First-principles data

Formula & Space group & Case & Theory & Result \\
\hline
Mn-Co compound MnCo & Pmma, no. 51 & (001) biaxial strain, ε = +1% & r²SCAN & maximum distance from Co to its first-shell neighbors 2.457 angstrom; strain along the (001) plane normal -0.590 % \\
CoBiS (cobalt bismuth sulfide) & Pmn2$_{1}$, no. 31 & - & r²SCAN & maximum distance from Co to its first-shell neighbors 2.584 angstrom \\
CoAsO$_{4}$ & C2/m, no. 12 & pressure: 4 GPa & r2SCAN+D3(BJ) & maximum distance from Co to its first-shell neighbors 1.898 angstrom; dilatation ΔV/V -6.527 % \\
CoSi & Pnma & +2.4% biaxial strain in the (001) plane & r²SCAN & maximum distance from Co to its first-shell neighbors 2.367 angstrom; strain along the (001) plane normal -1.836 % \\
Co2N & Pnnm & +1.6% biaxial strain in the (001) plane & r²SCAN & maximum distance from Co to its first-shell neighbors 1.884 angstrom; strain along the (001) plane normal -1.524 % \\
Zr-Co-Ni compound Zr$_{2}$CoNi & P2$_{1}$/m, no. 11 & (001) biaxial strain, ε = +1% & r²SCAN & maximum distance from Co to its first-shell neighbors 2.807 angstrom; strain along the (001) plane normal -1.407 % \\